First-principles data

We ran optB88-vdW on the MgIr<sub>2</sub>In(110) surface in Fm-3m, cubic (4.5 Å thin film) and found that its work function is 3.7 eV.

When the (010) surface of Pd4CuSn in C2/m (17.2 Å film) is calculated with SOGGA, the work function is 4.5 eV.

We ran SCAN+rVV10 on the (100) surface of In2Te in Cmcm (6.5 Å film) and found that its work function is 4.3 eV.

We ran MS0 on the Y<sub>3</sub>Ag<sub>8</sub>(110) surface in C2/m, monoclinic (7.6 Å thin film) (remark: doubtful: the cells may differ in a second way, such as a distortion that only some of them made, so their differences needn't come from the stated change) and found that its work function is 3.8 eV.

We ran DFT-HSE06 on the (110) surface of Co2Ni2GeSi3 in Fmm2 (6.6 Å film) (remark: doubtful) and found that its work function is 4.7 eV.

When the (11-20) surface of Hf4GeC2P in P-6m2 (5.0 Å film) is calculated with DFT-r2SCAN, the work function is 3.6 eV.

When the MnB<sub>4</sub>(010) surface in Pnnm, orthorhombic (13.3 Å thin film) is calculated with mBEEF (remark: doubtful), the work function is 5.9 eV.

We ran DFT-HSE06 on the (110) surface of Hf4CN3 in P4/mmm (6.8 Å film) (remark: doubtful) and found that its work function is 2.3 eV.

When the Y<sub>2</sub>ScAg(110) surface in P4/mmm, tetragonal (4.9 Å thin film) is calculated with HISS, the work function is 2.7 eV.

We ran r²SCAN+rVV10 on the La<sub>4</sub>PdAg<sub>3</sub>(110) surface in P4/mmm, tetragonal (7.9 Å thin film) and found that its work function is 3.0 eV.

We ran DFT-HSE06 on the NbRhNi<sub>2</sub>(001) surface in Pmmn, orthorhombic (13.8 Å thin film) and found that its work function is 4.7 eV.

When a (101)-cut slab of VCu<sub>2</sub> (thickness ≈ 10 Å, indexed as {331} in the underlying cubic cell) is calculated with DFT-PBEsol, the work function is 4.6 eV.